Cu4 Hf1 Sc1 in P4/mmm by r2SCAN => formation energy per atom -0.20 eV/atom
Cd2 Pb4 S1 Se3 Te2 in Cm by MACE-MPA-0 (machine-learned potential) => GH 15.10 GPa, Hill Young's modulus EH 40.58 GPa, maximum zone-centre vibrational frequency of the computational cell 181.4 cm^-1, formation energy referenced to the P3m1 phases of Pb2CdSe2Te and Pb2CdS2Te 2.914 meV/atom, Poisson's ratio (Voigt–Reuss–Hill average) 0.344, polycrystalline longitudinal sound velocity 2.907 km s⁻¹